First-principles data

| formula | space group | system | theory | enthalpy of formation [eV/atom] |
|---|---|---|---|---|
| HgBiO₂I | Pbcn, orthorhombic | - | r2SCAN+D4 | -0.82 |
| GaCuI₄ | I4̄2m, tetragonal | - | r2SCAN+rVV10 | -0.45 |
| OsWHf₄Sb₂ | I4/mcm, tetragonal | nonmagnetic calculation | PBE | -0.32 |
| TiZrSr₂O₆ | Fm3̄m, cubic | - | r2SCANh | -3.52 |
| ScMnBa₂O₅ | Pmc2₁, orthorhombic | - | r2SCAN+U | -3.02 |
| IrK₂At₆ | P4/mnc, tetragonal | - | r2SCAN+rVV10 | -0.62 |
| RuLaP | P6₃/mmc, hexagonal | - | PBEsol | -0.95 |
| lithium sodium sulfate (NaLiSO₄) | I4̄, tetragonal | - | r2SCAN | -1.99 |